Simulation summary

When a neutral Zn-on-Ag antisite (11-fold site) in MgAg₅Zn [P4/mmm, tetragonal] (supercell size: 28 atoms) is calculated with HSE06, the density of states within about 0.4 eV of the Fermi level is 0.263 states/eV per atom.
When substitutional vanadium on the Hf site in HfTe₃ (hafnium tritelluride) [P2₁/m, monoclinic] (substitution level 1/8) is calculated with r²SCAN+rVV10, the density of states within about 0.4 eV of the Fermi level is 0.288 states/eV per atom, the spin polarisation near the Fermi level is 3.72 % and the largest spin moment on one atom is 1.805 μB.
When a neutral Pt-on-Si antisite (site 4 of 8) in Ti₆PtNiSi₈ [Pm, monoclinic] (supercell size: 32 atoms) is calculated with PBEsol, the density of states within about 0.4 eV of the Fermi level is 0.618 states/eV per atom.
When Hf₃Zr₃GaBi₂ [P6̄2m, hexagonal] is calculated with r²SCAN+rVV10, the density of states within about 0.4 eV of the Fermi level is 0.383 states/eV per atom.
We ran BEEF-vdW on substitutional Au on the Ir site in CrIr₃ [Pm3̄m, cubic] (substitution level 1/24) and found that its density of states within about 0.4 eV of the Fermi level is 0.807 states/eV per atom, its spin polarisation near the Fermi level is 37.91 % and its largest spin moment on one atom is 2.005 μB.
When NbTa₃C₂ [C2/m, monoclinic] is calculated with TPSS, the density of states within about 0.4 eV of the Fermi level is 0.312 states/eV per atom.
When substitutional Hf on the Nb site (next to 8 Mn and 6 Nb) in Nb₃Mn₂Ru [P4/mmm, tetragonal] (substitution level 1/12) is calculated with revTPSS, the density of states within about 0.4 eV of the Fermi level is 0.667 states/eV per atom.
When substitutional Zr on the Hf site in HfNi₆Sb [P4/mmm, tetragonal] (substitution level 1/4) is calculated with HSE06, the density of states within about 0.4 eV of the Fermi level is 0.355 states/eV per atom.